PET-OMat-S+D3(BJ) (machine-learned potential) run on tetragonal Na2Zn2O3 [No. 96], -1% biaxial strain in the (100) plane finished: strain energy per atom = 0.816 meV per atom, average in-plane stress (σ_xx + σ_yy)/2 (tensile > 0) = -1.068 GPa
PET-OMAD-S (machine-learned potential) run on ε-Cu3Sn [Pmmn], -3% uniaxial strain along [001] finished: strain energy per atom = 3.255 meV per atom, axial stress under uniaxial loading (tensile positive) = -2.583 GPa
EAM (force field) run on tetragonal Pt2NiCu9 [No. 123], +2.4% shear strain between [001] and [100] finished: strain energy per atom = 1.850 meV per atom, shear stress = 2.114 GPa
MACE-MPA-0 (machine-learned potential) run on tetragonal Mn2AuIn [No. 123], +2% biaxial strain in the (110) plane finished: strain energy per atom = 6.579 meV per atom, average in-plane stress (σ_xx + σ_yy)/2 (tensile > 0) = 2.893 GPa
GGA-PBEsol run on trigonal Li2AgHF2 [No. 164], -3% biaxial strain in the (0001) plane finished: strain energy per atom = 8.730 meV per atom, average in-plane stress (σ_xx + σ_yy)/2 (tensile > 0) = -4.399 GPa
GGA-PBE run on Sn3GeSi2N8 [Pm], +1.5% uniaxial strain along [010] finished: strain energy per atom = 2.652 meV per atom, axial stress under uniaxial loading (tensile positive) = 4.193 GPa
GFN1-xTB (tight binding) run on orthorhombic Sn3Si5 [No. 35], -1% uniaxial strain along [100] finished: strain energy per atom = 1.032 meV per atom, axial stress under uniaxial loading (tensile positive) = -1.005 GPa
r²SCAN run on monoclinic Ga4PAsSb2 [No. 6], +2.4% uniaxial strain along [100], other dimensions held finished: strain energy per atom = 4.369 meV per atom, axial stress under uniaxial loading (tensile positive) = 2.436 GPa
GGA-PBEsol run on ScInN2 [C2/m], +1.6% biaxial strain in the (001) plane, other dimensions held finished: strain energy per atom = 8.387 meV per atom, average in-plane stress (σ_xx + σ_yy)/2 (tensile > 0) = 7.098 GPa
PET-OMat-S (machine-learned potential) run on delta-WN, +1% uniaxial strain along [1-100], other dimensions held finished: strain energy per atom = 2.106 meV per atom, axial stress under uniaxial loading (tensile positive) = 6.261 GPa
GGA-PBE run on orthorhombic Sn2SSe [No. 25], -1% uniaxial strain along [010] finished: strain energy per atom = 1.022 meV per atom, axial stress under uniaxial loading (tensile positive) = -1.242 GPa
MACE-MPA-0 (machine-learned potential) run on orthorhombic PtAgCuAl [No. 47], -0.5% uniaxial strain along [010] finished: strain energy per atom = 0.093 meV per atom, axial stress under uniaxial loading (tensile positive) = -0.396 GPa
rigid-ion Morse (force field) run on tetragonal BaCaTi2O6 [No. 123], +1.5% uniaxial strain along [100] finished: strain energy per atom = 1.245 meV per atom, axial stress under uniaxial loading (tensile positive) = 2.157 GPa
GFN1-xTB (tight binding) run on PtSe2, sheet, -1.5% biaxial strain in its plane finished: strain energy per atom = 3.860 meV per atom, average in-plane stress (tensile positive) = -1.061 N/m
GGA-PBEsol run on In2Ga2SSe3, 2D sheet, +1.5% biaxial strain in its plane finished: strain energy per atom = 3.183 meV per atom, average in-plane stress (tensile positive) = 1.131 N/m
GGA-PBE run on monoclinic Cd2HgZn2S5 [No. 8], +1% uniaxial strain along [010] finished: strain energy per atom = 0.386 meV per atom, axial stress under uniaxial loading (tensile positive) = 0.590 GPa
GGA-PBEsol run on rhombohedral ScIn3O6 [No. 146], -3% uniaxial strain along [0001] finished: strain energy per atom = 5.751 meV per atom, axial stress under uniaxial loading (tensile positive) = -4.638 GPa
PET-OMAD-S+D3(BJ) (machine-learned potential) run on monoclinic Mg3Zn5O8 [No. 6], -1% uniaxial strain along [001] finished: strain energy per atom = 0.387 meV per atom, axial stress under uniaxial loading (tensile positive) = -1.024 GPa
SevenNet-l3i5 (machine-learned potential) run on trigonal InScAl2N4 [No. 156], +1% biaxial strain in the (10-10) plane finished: strain energy per atom = 2.141 meV per atom, average in-plane stress (σ_xx + σ_yy)/2 (tensile > 0) = 2.639 GPa
GGA-PBE run on orthorhombic SiGe [No. 44], +1% biaxial strain in the (001) plane finished: strain energy per atom = 2.377 meV per atom, average in-plane stress (σ_xx + σ_yy)/2 (tensile > 0) = 1.718 GPa
rSCAN run on AgBiPCl, 2D sheet, +1% biaxial strain in its plane finished: strain energy per atom = 0.820 meV per atom, average in-plane stress (tensile positive) = 0.522 N/m
PET-OMat-S (machine-learned potential) run on tetragonal HfO2 [No. 137], +4.5% shear strain between [001] and [100] finished: strain energy per atom = 0.718 meV per atom, shear stress = 0.392 GPa
GGA-PBE run on ilmenite-type LiNbO3 [R-3], -1.2% biaxial strain in the (0001) plane finished: strain energy per atom = 3.301 meV per atom, average in-plane stress (σ_xx + σ_yy)/2 (tensile > 0) = -3.502 GPa
revPBE+D3(BJ) run on ZnCl2, 2D sheet, -2% biaxial strain in its plane finished: strain energy per atom = 6.323 meV per atom, average in-plane stress (tensile positive) = -1.309 N/m